Calculations on the reaction [C2H5O]* + Hf(NMe2)4 → NMe2* + [C2H5O]Hf(NMe2)3 (Hf(NMe2)4 = tetrakis(dimethylamido)hafnium) at a full inhibitor layer of ethanol (bound by EtOH → C2H5O* + ½ H2; 5.7 per nm²), less one molecule per cell, on bare Ru(0001) (1.57 nm² cell, gas at 10 Pa) with transition-state theory on optB88-vdW//r2SCAN+rVV10 (remark: not checked against measurements; from a constrained structure, not a true saddle; the separated products may be too high; the top may be a constrained point on the way into the layer; with estimated vibrations) yield a base-10 logarithm of the per-site net rate in s⁻¹ at 150 °C, assuming no competing reactions of -12.1, a base-10 logarithm of the per-site net rate in s⁻¹ at 250 °C, assuming no competing reactions of -11.1 and a base-10 logarithm of the per-site net rate in s⁻¹ at 350 °C, assuming no competing reactions of -10.3. Calculations on dissociative electron attachment to gas-phase SiFBrI yielding I⁻ and SiFBr with PBE0-D3(BJ)//ωB97X-D3(BJ) (remark: not checked against measurements) yield a thermochemical threshold at 0 K of -1.42 eV. Calculations on conversion of surface-bound cyclo[C(CHCH2)CHCH(O)CHCHCH] to cyclo[C(CCH2)CHCH(O)CHCHCH] by O adatoms, with OH* as co-product, on Mo(111) with r2SCAN+rVV10//rev-vdW-DF2 (remark: not checked against measurements) yield a reaction energy for separately adsorbed reactants and products of 0.74 eV. With r2SCAN+rVV10, we obtain for a substrate-free ultrathin film of anatase-type TiO2 (parent space group I41/amd, (112) orientation, 3 cation layers) (pristine surface) (remark: not checked against measurements; these methods wrongly put other TiO2 phases below rutile) an energy difference ΔE relative to the bulk tetragonal rutile (P42/mnm) phase of 689.1 meV per cation and a total energy of the uncleaved crystal relative to that of bulk rutile (space group P42/mnm) of -4.3 meV per cation.